First-principles data

Formula  System  Method  Remark  Result
gas-phase reaction YCl3(py) → YCl3 + pyridine  py: pyridine  ωB97M-V//PBE0-D3(BJ)  not checked against measurements  bond dissociation energy at 298 K (as an enthalpy) 157.1 kJ/mol; reaction free energy at 298 K and 1 bar 113 kJ/mol; reaction free energy at 500 K and 1 bar 80 kJ/mol; reaction free energy at 700 K and 1 bar 48 kJ/mol
reaction Ru(chd)(CO)2* → Ru(CO)2* + chd* on Ru(10-15)  chd: 1,3-cyclohexadiene  RPBE//rev-vdW-DF2  the barrier may be far too high, as the path may not begin at the reactant's lowest pose  ETS − EIS, with the adsorbed reactant as initial state 0.70 eV
EtCOOH adsorbed on bare Cu2O(111)  molecular adsorption, coverage 0.81 nm⁻²  ωB97M-V//r²SCAN+rVV10  -  adsorption energy E_ads (negative = exothermic) -1.78 eV
SiGe (F-43m) with B on 0.926% of the Si sites (2.2×10²⁰ cm⁻³)  ordered alloy, periodic array of neutral dopants, at the undoped r2SCAN lattice, no spin-orbit coupling  r2SCAN  the same calculation in HSE06 missed its lab check  computed shift in band-gap energy when the undoped host is given as many holes, balanced by a uniform negative background charge 0.005 eV; m*h,opt of the undoped host at matched carrier density with jellium compensation 0.288 m_e; unscreened plasmon energy of the undoped host at matched hole density in a homogeneous neutralizing background 1.02 eV